DFT results

When O interstitial near the amorphous Al2O3/amorphous InGa3Zn2O8 interface (a-InGa3Zn2O8, 2.2 Å from interface 1, neighbours 1 Al + 1 In + 1 Zn at q = +2, 2 Al + 1 Ga + 1 Zn at q = -2) is calculated with hybrid DFT (HSE06) (remark: one site in one model; a metastable level; the defect moves or rebonds away from this site; not converged with the cell's size; this method missed its lab check), the E(+2/+1) − E_V, with E_V of amorphous InGa3Zn2O8 is 1.36 eV, the separation between the amorphous InGa3Zn2O8 conduction-band edge and the +2/+1 trap level, E_C − E_t is 1.50 eV, the E(+2/+1) − E_V, with E_V of amorphous Al2O3 is 1.11 eV and the separation between the amorphous Al2O3 conduction-band edge and the +2/+1 trap level, E_C − E_t is 4.33 eV.
When O interstitial near the amorphous HfO2/amorphous InGa3Zn2O8 interface (6.3 Å into the amorphous InGa3Zn2O8 from interface 1, bonded to 1 Ga + 1 O at charge +1, bonded to 1 Ga + 1 In + 2 Zn at charge -2) is calculated with hybrid DFT (HSE06) (remark: one site in one model; one charge is only metastable; the glass itself may hold the carrier; includes a wider rearrangement of the stack; the defect moves or rebonds away from this site; not converged with the cell's size; its depth differs with its charge; this method missed its lab check), the E(0/-1) − E_V, with E_V of amorphous InGa3Zn2O8 is 2.90 eV, the separation between the amorphous InGa3Zn2O8 conduction-band edge and the 0/-1 trap level, E_C − E_t is -0.04 eV, the E(0/-1) − E_V, with E_V of amorphous HfO2 is 2.53 eV and the separation between the amorphous HfO2 conduction-band edge and the 0/-1 trap level, E_C − E_t is 3.03 eV.